Task: estimate the r2SCAN result for a dilute solid solution of antimony in NiPdSi₂ [No. 26].
Answer: solution energy of Sb relative to its pure element 1.18 eV, dissolution energy of antimony at saturation 1.21 eV and V(cell with one Sb solute) − V(pristine cell) 10.1 Å^3

Task: estimate the r2SCAN result for a dilute Sb solute in YZr4N6 [Cmcm].
Answer: solution energy of Sb relative to its pure element 3.15 eV, dissolution energy of antimony at saturation 3.15 eV and V(cell with one Sb solute) − V(pristine cell) 3.9 Å^3

Task: estimate the r2SCAN result for a dilute solid solution of antimony in Sc₂Co₃Ge₅ [No. 36].
Answer: solution energy of Sb relative to its pure element -0.09 eV, dissolution energy of antimony at saturation 0.25 eV and V(cell with one Sb solute) − V(pristine cell) 6.0 Å^3

Task: estimate the r2SCAN result for a dilute solid solution of antimony in Zr₂CN [No. 166].
Answer: solution energy of Sb relative to its pure element 4.22 eV, dissolution energy of antimony at saturation 4.22 eV and V(cell with one Sb solute) − V(pristine cell) 5.4 Å^3

Q: What does r2SCAN give for a dilute solid solution of antimony in Co₇NiSi₁₆ [No. 225]?
A: The solution energy of Sb relative to its pure element is 1.48 eV, the dissolution energy of antimony at saturation is 1.48 eV and the V(cell with one Sb solute) − V(pristine cell) is 10.1 Å^3.

Q: What does r2SCAN give for a dilute solid solution of antimony in nickel monosilicide [No. 59]?
A: The solution energy of Sb relative to its pure element is 2.21 eV, the dissolution energy of antimony at saturation is 2.21 eV, the V(cell with one Sb solute) − V(pristine cell) is 11.1 Å^3 and the solution enthalpy difference (at saturation minus from the element) is 0.00 eV.

Q: What does r2SCAN give for a dilute solid solution of antimony in Mn₂FeGe₅ [No. 118]?
A: The solution energy of Sb relative to its pure element is 0.79 eV, the dissolution energy of antimony at saturation is 0.93 eV and the V(cell with one Sb solute) − V(pristine cell) is 13.1 Å^3.

Task: estimate the r2SCAN result for a dilute Sb solute in β-ZrSi [Cmcm].
Answer: solution energy of Sb relative to its pure element 0.50 eV, dissolution energy of antimony at saturation 1.41 eV, V(cell with one Sb solute) − V(pristine cell) 10.3 Å^3 and solution enthalpy difference (at saturation minus from the element) 0.91 eV

Task: estimate the r2SCAN result for a dilute solid solution of antimony in Co₃NiSi₈ [No. 221].
Answer: solution energy of Sb relative to its pure element 1.52 eV, dissolution energy of antimony at saturation 1.52 eV and V(cell with one Sb solute) − V(pristine cell) 10.2 Å^3

Q: What does r2SCAN give for a dilute solid solution of antimony in Hf₂AlGe₃ [No. 38]?
A: The solution energy of Sb relative to its pure element is 0.00 eV, the dissolution energy of antimony at saturation is 0.36 eV, the V(cell with one Sb solute) − V(pristine cell) is 7.1 Å^3 and the solution enthalpy difference (at saturation minus from the element) is 0.36 eV.

Q: What does r2SCAN give for a dilute Sb solute in Ta3B2 [P4/mbm]?
A: The solution energy of Sb relative to its pure element is 3.03 eV, the dissolution energy of antimony at saturation is 3.31 eV and the V(cell with one Sb solute) − V(pristine cell) is 18.2 Å^3.

Q: What does r2SCAN give for a dilute solid solution of antimony in MgSi₂₃ [No. 223]?
A: The solution energy of Sb relative to its pure element is 0.55 eV, the dissolution energy of antimony at saturation is 1.38 eV, the V(cell with one Sb solute) − V(pristine cell) is 13.2 Å^3 and the solution enthalpy difference (at saturation minus from the element) is 0.83 eV.